Relaxed structures from a DFT study of interstitial Al at the perfect 60° dislocation in Si (Fd-3m)

They can include metastable forms and reference structures, such as a clean host or a free molecule. Learned potentials proposed many of the starting structures, and made any amorphous part.

The defect in the dipole's cell (AlSi576, charge +1), relaxed in r2SCAN:
577
Lattice="18.2425 -18.9558 -1.0481 21.6862 18.9558 0.6063 0 0 15.3992" pbc="T T T"
Si 23.814 -0.405 -0.177
Si 25.952 0.442 -0.204
Si 17.625 -2.762 -0.059
Si 19.83 -16.201 0.012
Si 22.114 -15.402 0.024
Si 15.476 -3.598 0.009
Si 22.102 -3.563 -0.031
Si 24.31 -2.741 -0.01
Si 15.488 -15.431 0.067
Si 15.64 -13.08 0.135
Si 22.276 -13.034 0.073
Si 24.55 -12.272 0.114
Si 17.846 -12.249 0.09
Si 17.891 -9.89 0.108
Si 24.595 -9.877 0.111
Si 20.102 -9.087 0.084
Si 13.5 -6.831 0.146
Si 20.048 -6.724 0.053
Si 26.843 -6.651 0.125
Si 15.642 -5.95 0.089
Si 22.259 -5.928 0.051
Si 29.098 -3.309 0.141
Si 11.3 -3.177 0.144
Si 13.542 -9.149 0.176
Si 26.851 -9.077 0.17
Si 29.097 -5.763 0.188
Si 11.343 -9.877 0.343
Si 10.894 -0.929 0.334
Si 31.541 -2.633 0.353
Si 9.129 -6.139 0.483
Si 38.822 -0.433 0.516
Si 32.235 -0.322 0.457
Si 34.513 0.399 0.522
Si 6.914 -6.777 0.605
Si 9.145 -3.854 0.589
Si 34.956 2.734 0.729
Si 4.99 -2.747 0.758
Si 30.799 3.848 0.891
Si 33.027 6.773 0.88
Si 5.432 -0.411 0.971
Si 7.708 0.309 1.041
Si 1.162 0.411 0.976
Si 30.812 6.134 0.999
Si 8.4 2.618 1.135
Si 28.595 9.875 1.14
Si 29.046 0.902 1.16
Si 28.647 3.159 1.31
Si 10.843 3.287 1.344
Si 10.842 5.741 1.298
Si 26.422 6.846 1.318
Si 13.09 9.055 1.316
Si 26.391 9.158 1.3
Si 17.678 5.911 1.435
Si 24.292 5.938 1.389
Si 13.095 6.63 1.361
Si 19.889 6.709 1.434
Si 19.838 9.072 1.403
Si 15.346 9.854 1.375
Si 22.049 9.877 1.377
Si 15.397 12.247 1.374
Si 22.097 12.237 1.397
Si 17.67 13.012 1.415
Si 24.303 13.068 1.356
Si 24.457 15.42 1.423
Si 15.625 2.724 1.498
Si 22.3 2.749 1.536
Si 17.833 3.546 1.517
Si 24.449 3.584 1.46
Si 17.844 15.378 1.466
Si 20.127 16.183 1.477
Si 13.977 -0.457 1.68
Si 20.519 -0.418 1.722
Si 27.175 -0.304 1.735
Si 16.116 0.387 1.67
Si 22.687 0.405 1.725
Si 18.762 -15.399 1.947
Si 18.753 -3.571 1.882
Si 25.54 -3.503 1.946
Si 14.378 -2.807 1.93
Si 20.935 -2.764 1.87
Si 16.527 -16.239 1.969
Si 18.931 -13.039 2.004
Si 21.17 -12.239 1.999
Si 21.219 -9.871 2.008
Si 16.797 -9.098 2.038
Si 23.458 -9.083 2.025
Si 16.737 -6.745 2.014
Si 23.418 -6.704 1.988
Si 18.921 -5.931 1.969
Si 25.653 -5.888 2.025
Si 12.366 -3.906 2.049
Si 27.781 -2.614 1.996
Si 14.58 -12.26 2.068
Si 14.613 -9.924 2.097
Si 27.975 -9.924 2.113
Si 30.232 -6.626 2.135
Si 12.437 -6.188 2.124
Si 32.523 -5.889 2.243
Si 10.239 -9.157 2.305
Si 32.649 -3.505 2.276
Si 34.996 -2.767 2.345
Si 31.173 0.709 2.281
Si 10.232 -6.858 2.368
Si 35.53 -0.44 2.426
Si 8.126 -2.952 2.549
Si 37.789 0.378 2.45
Si 5.866 -5.963 2.555
Si 5.939 -3.637 2.651
Si 33.964 3.616 2.669
Si 10.846 -0.898 2.779
Si 31.761 2.937 2.751
Si 34.06 5.947 2.774
Si 2.19 -0.397 2.907
Si 4.479 0.405 2.943
Si 8.568 -0.67 2.961
Si 4.955 2.742 2.998
Si 29.716 6.839 2.97
Si 29.699 9.14 3.035
Si 7.301 3.464 3.063
Si 7.421 5.855 3.096
Si 27.535 6.095 3.218
Si 9.71 6.596 3.2
Si 11.964 9.897 3.222
Si 25.313 9.928 3.235
Si 12.15 2.623 3.324
Si 27.61 3.785 3.292
Si 14.287 5.874 3.308
Si 16.521 6.689 3.347
Si 23.192 6.728 3.317
Si 16.484 9.069 3.312
Si 23.139 9.082 3.295
Si 18.722 9.857 3.328
Si 18.776 12.225 3.34
Si 25.347 12.257 3.266
Si 21.015 13.026 3.334
Si 25.551 2.796 3.397
Si 14.397 3.492 3.386
Si 21.179 3.556 3.45
Si 21.01 5.915 3.365
Si 21.192 15.387 3.395
Si 23.434 16.222 3.376
Si 12.689 0.304 3.506
Si 18.996 2.746 3.465
Si 17.228 -0.423 3.638
Si 19.394 0.4 3.633
Si 26.028 0.47 3.624
Si 23.877 -0.401 3.667
Si 22.102 -3.561 3.816
Si 17.637 -2.767 3.8
Si 24.315 -2.744 3.837
Si 19.822 -16.197 3.863
Si 15.474 -15.432 3.901
Si 22.105 -15.395 3.874
Si 22.272 -13.03 3.922
Si 17.842 -12.252 3.937
Si 20.101 -9.087 3.932
Si 20.048 -6.723 3.899
Si 15.644 -5.955 3.944
Si 22.26 -5.927 3.898
Si 15.49 -3.6 3.855
Si 11.221 -2.999 3.859
Si 15.633 -13.078 3.973
Si 24.546 -12.268 3.961
Si 17.889 -9.892 3.957
Si 24.593 -9.876 3.958
Si 26.849 -9.079 4.018
Si 26.839 -6.654 3.971
Si 29.092 -5.769 4.029
Si 29.085 -3.319 3.971
Si 13.55 -9.177 4.055
Si 13.516 -6.868 4.051
Si 11.344 -9.893 4.198
Si 31.516 -2.656 4.182
Si 32.133 -0.339 4.174
Si 9.138 -6.098 4.322
Si 34.446 0.4 4.312
Si 6.924 -6.758 4.448
Si 9.136 -3.799 4.414
Si 38.795 -0.431 4.378
Si 5.017 -2.747 4.624
Si 34.934 2.73 4.555
Si 30.818 3.822 4.743
Si 33.026 6.758 4.734
Si 1.127 0.419 4.825
Si 5.539 -0.423 4.862
Si 30.812 6.113 4.858
Si 7.882 0.289 4.979
Si 8.435 2.625 4.996
Si 28.603 9.888 4.988
Si 26.436 6.837 5.149
Si 26.402 9.155 5.14
Si 28.697 3.099 5.217
Si 10.858 3.296 5.203
Si 10.848 5.746 5.153
Si 24.3 5.944 5.238
Si 13.099 6.633 5.213
Si 13.09 9.058 5.167
Si 15.345 9.858 5.228
Si 22.049 9.875 5.228
Si 22.1 12.236 5.249
Si 15.393 12.252 5.227
Si 24.308 13.066 5.211
Si 15.612 2.723 5.345
Si 24.455 3.59 5.316
Si 17.674 5.906 5.285
Si 19.886 6.704 5.285
Si 19.837 9.069 5.254
Si 17.666 13.014 5.267
Si 17.834 15.381 5.317
Si 24.475 15.42 5.283
Si 20.116 16.183 5.328
Si 22.31 2.749 5.389
Si 17.828 3.538 5.367
Si 13.843 -0.505 5.5
Si 16.009 0.375 5.501
Si 20.566 -0.414 5.573
Si 27.173 -0.368 5.581
Si 22.738 0.409 5.572
Si 18.762 -3.572 5.738
Si 20.946 -2.763 5.724
Si 16.506 -16.234 5.815
Si 18.75 -15.403 5.797
Si 23.413 -6.71 5.838
Si 18.931 -5.931 5.821
Si 12.292 -3.74 5.812
Si 25.529 -3.518 5.797
Si 14.379 -2.813 5.766
Si 27.778 -2.661 5.843
Si 29.076 0.896 5.813
Si 18.924 -13.042 5.854
Si 14.592 -12.28 5.923
Si 21.165 -12.242 5.85
Si 21.216 -9.874 5.859
Si 16.801 -9.098 5.89
Si 23.455 -9.089 5.876
Si 16.747 -6.742 5.865
Si 12.388 -6.065 5.941
Si 25.648 -5.899 5.876
Si 14.628 -9.952 5.957
Si 27.975 -9.919 5.963
Si 30.229 -6.619 5.983
Si 10.241 -9.147 6.149
Si 32.516 -5.874 6.094
Si 32.636 -3.481 6.126
Si 31.357 0.655 6.137
Si 10.222 -6.844 6.209
Si 34.981 -2.759 6.196
Si 35.436 -0.419 6.269
Si 37.736 0.385 6.302
Si 5.883 -5.957 6.409
Si 8.188 -2.95 6.422
Si 5.984 -3.627 6.514
Si 33.995 3.616 6.523
Si 31.801 2.931 6.605
Si 34.068 5.946 6.628
Si 2.171 -0.394 6.731
Si 4.44 0.417 6.748
Si 4.953 2.748 6.838
Si 29.713 6.843 6.819
Si 8.771 -0.727 6.918
Si 7.301 3.479 6.902
Si 7.419 5.865 6.94
Si 29.702 9.146 6.882
Si 9.709 6.603 7.048
Si 27.601 3.826 7.148
Si 27.523 6.128 7.079
Si 23.143 9.083 7.145
Si 11.963 9.902 7.071
Si 25.323 9.919 7.083
Si 25.362 12.254 7.114
Si 12.153 2.592 7.183
Si 25.564 2.791 7.246
Si 14.394 3.482 7.239
Si 14.283 5.867 7.16
Si 21.014 5.913 7.213
Si 16.517 6.685 7.197
Si 23.197 6.728 7.166
Si 16.481 9.065 7.16
Si 18.718 9.854 7.177
Si 18.772 12.222 7.187
Si 21.011 13.024 7.181
Si 21.184 15.384 7.239
Si 23.42 16.224 7.215
Si 18.997 2.745 7.313
Si 21.182 3.553 7.3
Si 17.217 -0.422 7.447
Si 12.754 0.278 7.428
Si 23.877 -0.4 7.55
Si 19.392 0.397 7.456
Si 26.036 0.458 7.478
Si 17.626 -2.764 7.641
Si 19.824 -16.201 7.71
Si 22.11 -15.403 7.723
Si 15.476 -3.6 7.709
Si 22.108 -3.559 7.671
Si 24.321 -2.743 7.694
Si 15.479 -15.432 7.764
Si 15.635 -13.081 7.835
Si 22.274 -13.035 7.772
Si 17.842 -12.25 7.789
Si 24.548 -12.273 7.813
Si 17.891 -9.89 7.808
Si 24.593 -9.878 7.81
Si 20.102 -9.086 7.783
Si 13.498 -6.837 7.846
Si 20.05 -6.722 7.753
Si 26.837 -6.654 7.824
Si 15.64 -5.953 7.788
Si 22.263 -5.925 7.751
Si 29.083 -3.321 7.834
Si 11.3 -3.179 7.844
Si 13.539 -9.156 7.876
Si 26.849 -9.08 7.87
Si 29.091 -5.774 7.884
Si 11.339 -9.889 8.044
Si 10.894 -0.931 8.032
Si 31.508 -2.65 8.052
Si 32.104 -0.319 8.142
Si 9.129 -6.141 8.183
Si 38.799 -0.428 8.212
Si 34.434 0.416 8.223
Al 29.191 0.834 8.214
Si 6.915 -6.78 8.304
Si 9.145 -3.856 8.288
Si 34.938 2.74 8.426
Si 4.992 -2.746 8.456
Si 30.831 3.811 8.602
Si 33.025 6.757 8.583
Si 5.436 -0.411 8.669
Si 7.711 0.31 8.739
Si 1.148 0.413 8.674
Si 30.808 6.11 8.703
Si 8.402 2.619 8.834
Si 28.597 9.87 8.84
Si 10.843 3.288 9.043
Si 10.842 5.742 8.998
Si 26.429 6.831 9.022
Si 13.088 9.058 9.015
Si 26.395 9.147 8.999
Si 24.302 13.069 9.049
Si 28.689 3.143 9.11
Si 17.677 5.911 9.133
Si 24.296 5.934 9.089
Si 13.094 6.632 9.061
Si 19.888 6.708 9.131
Si 19.837 9.071 9.1
Si 15.344 9.858 9.075
Si 22.048 9.876 9.075
Si 22.098 12.236 9.095
Si 15.393 12.253 9.072
Si 17.667 13.017 9.113
Si 24.459 15.42 9.118
Si 15.623 2.723 9.196
Si 22.309 2.747 9.242
Si 17.831 3.545 9.215
Si 24.461 3.579 9.169
Si 17.835 15.384 9.162
Si 20.12 16.185 9.175
Si 13.975 -0.458 9.376
Si 20.536 -0.417 9.422
Si 16.114 0.387 9.364
Si 22.711 0.405 9.436
Si 27.244 -0.32 9.502
Si 18.758 -15.399 9.644
Si 18.755 -3.57 9.582
Si 14.377 -2.808 9.628
Si 20.939 -2.763 9.572
Si 16.519 -16.239 9.667
Si 18.93 -13.039 9.703
Si 21.169 -12.238 9.698
Si 21.22 -9.87 9.708
Si 16.798 -9.097 9.739
Si 23.459 -9.081 9.725
Si 16.738 -6.744 9.714
Si 23.421 -6.7 9.689
Si 18.923 -5.929 9.669
Si 25.657 -5.885 9.729
Si 12.365 -3.907 9.748
Si 25.543 -3.498 9.654
Si 27.803 -2.641 9.718
Si 14.583 -12.258 9.772
Si 14.614 -9.922 9.798
Si 27.975 -9.924 9.813
Si 30.23 -6.623 9.837
Si 12.437 -6.189 9.824
Si 32.519 -5.882 9.942
Si 10.24 -9.161 10.006
Si 32.641 -3.494 9.981
Si 34.988 -2.764 10.044
Si 10.232 -6.861 10.068
Si 35.481 -0.43 10.124
Si 37.76 0.381 10.144
Si 31.223 0.71 10.111
Si 8.126 -2.951 10.248
Si 5.865 -5.962 10.252
Si 5.94 -3.636 10.349
Si 33.993 3.624 10.386
Si 10.847 -0.899 10.476
Si 31.793 2.959 10.493
Si 34.064 5.952 10.483
Si 2.191 -0.397 10.598
Si 4.48 0.405 10.638
Si 28.91 1.113 10.598
Si 8.569 -0.669 10.66
Si 4.955 2.742 10.695
Si 29.714 6.832 10.676
Si 29.702 9.135 10.734
Si 7.301 3.464 10.761
Si 7.421 5.855 10.795
Si 27.528 6.115 10.944
Si 9.71 6.596 10.899
Si 11.963 9.898 10.922
Si 25.308 9.937 10.924
Si 12.15 2.623 11.023
Si 14.286 5.875 11.006
Si 16.52 6.69 11.045
Si 23.19 6.726 11.014
Si 16.483 9.07 11.009
Si 23.137 9.081 10.992
Si 18.721 9.857 11.025
Si 18.775 12.225 11.035
Si 25.345 12.263 10.958
Si 21.015 13.027 11.03
Si 25.566 2.792 11.105
Si 14.396 3.493 11.084
Si 21.174 3.558 11.146
Si 27.62 3.804 11.098
Si 21.006 5.916 11.061
Si 21.192 15.388 11.089
Si 23.434 16.222 11.071
Si 12.689 0.305 11.204
Si 18.992 2.746 11.161
Si 17.222 -0.425 11.331
Si 19.386 0.399 11.322
Si 23.877 -0.399 11.397
Si 26.043 0.462 11.388
Si 22.105 -3.559 11.519
Si 17.635 -2.768 11.498
Si 24.318 -2.742 11.547
Si 19.822 -16.198 11.559
Si 15.485 -15.43 11.609
Si 22.105 -15.395 11.571
Si 22.273 -13.029 11.621
Si 17.846 -12.25 11.638
Si 20.103 -9.086 11.632
Si 20.049 -6.721 11.599
Si 15.641 -5.957 11.644
Si 22.262 -5.925 11.6
Si 15.488 -3.602 11.554
Si 11.222 -2.999 11.557
Si 15.637 -13.075 11.676
Si 24.547 -12.267 11.66
Si 17.891 -9.89 11.656
Si 24.594 -9.875 11.659
Si 26.851 -9.078 11.719
Si 26.842 -6.652 11.676
Si 29.096 -5.77 11.737
Si 29.098 -3.319 11.7
Si 13.545 -9.182 11.756
Si 13.513 -6.871 11.751
Si 11.338 -9.901 11.9
Si 31.53 -2.649 11.902
Si 9.138 -6.095 12.02
Si 32.168 -0.333 11.981
Si 6.924 -6.754 12.145
Si 9.137 -3.797 12.113
Si 38.798 -0.431 12.06
Si 34.471 0.403 12.059
Si 5.017 -2.747 12.322
Si 34.949 2.735 12.277
Si 33.013 6.746 12.442
Si 1.13 0.417 12.514
Si 30.797 3.798 12.479
Si 5.539 -0.422 12.559
Si 30.796 6.095 12.567
Si 7.883 0.289 12.677
Si 8.435 2.625 12.695
Si 28.601 9.893 12.684
Si 26.411 6.882 12.848
Si 26.39 9.188 12.834
Si 10.859 3.296 12.902
Si 10.849 5.746 12.852
Si 24.294 5.942 12.935
Si 13.099 6.634 12.912
Si 13.091 9.059 12.867
Si 15.346 9.859 12.925
Si 22.048 9.876 12.925
Si 22.1 12.237 12.946
Si 15.395 12.252 12.924
Si 24.307 13.068 12.907
Si 15.61 2.723 13.042
Si 28.712 2.971 13.001
Si 24.45 3.585 13.022
Si 17.673 5.906 12.983
Si 19.885 6.706 12.982
Si 19.837 9.07 12.951
Si 17.668 13.014 12.962
Si 17.837 15.38 13.012
Si 24.475 15.421 12.98
Si 20.119 16.183 13.023
Si 22.299 2.755 13.083
Si 17.824 3.539 13.064
Si 13.842 -0.504 13.198
Si 16.007 0.375 13.197
Si 20.535 -0.417 13.264
Si 22.693 0.412 13.268
Si 18.759 -3.573 13.436
Si 20.94 -2.763 13.423
Si 27.242 -0.329 13.372
Si 16.52 -16.234 13.519
Si 18.76 -15.401 13.498
Si 21.169 -12.241 13.55
Si 23.415 -6.708 13.539
Si 18.93 -5.931 13.521
Si 12.292 -3.737 13.511
Si 25.537 -3.512 13.502
Si 14.379 -2.811 13.465
Si 18.929 -13.041 13.554
Si 14.598 -12.273 13.624
Si 21.218 -9.873 13.558
Si 16.803 -9.095 13.589
Si 23.456 -9.087 13.575
Si 16.746 -6.741 13.565
Si 12.388 -6.062 13.64
Si 25.65 -5.894 13.579
Si 27.785 -2.645 13.564
Si 14.631 -9.948 13.657
Si 27.976 -9.919 13.663
Si 30.234 -6.619 13.689
Si 10.241 -9.141 13.847
Si 32.523 -5.879 13.795
Si 32.653 -3.489 13.837
Si 10.222 -6.839 13.907
Si 34.999 -2.763 13.897
Si 31.375 0.664 13.939
Si 35.502 -0.431 13.976
Si 37.777 0.382 13.999
Si 5.883 -5.955 14.107
Si 8.188 -2.949 14.122
Si 29.089 0.875 14.109
Si 5.984 -3.625 14.214
Si 34.006 3.628 14.237
Si 31.819 2.943 14.335
Si 34.076 5.954 14.333
Si 2.171 -0.396 14.425
Si 4.44 0.416 14.445
Si 4.953 2.747 14.536
Si 29.705 6.858 14.518
Si 8.771 -0.725 14.618
Si 7.301 3.479 14.601
Si 7.42 5.865 14.64
Si 29.701 9.157 14.578
Si 9.709 6.603 14.748
Si 27.576 3.896 14.817
Si 27.502 6.18 14.757
Si 23.141 9.086 14.843
Si 11.965 9.902 14.772
Si 25.317 9.932 14.785
Si 25.359 12.263 14.816
Si 12.154 2.592 14.883
Si 25.564 2.795 14.947
Si 14.395 3.482 14.939
Si 14.284 5.867 14.859
Si 21.01 5.917 14.913
Si 16.518 6.684 14.896
Si 23.194 6.731 14.865
Si 16.482 9.064 14.858
Si 18.72 9.854 14.876
Si 18.774 12.222 14.885
Si 21.012 13.023 14.88
Si 21.185 15.384 14.936
Si 23.422 16.222 14.914
Si 18.992 2.747 15.01
Si 21.174 3.558 14.997
Si 17.209 -0.422 15.147
Si 12.756 0.279 15.129
Si 19.38 0.399 15.154
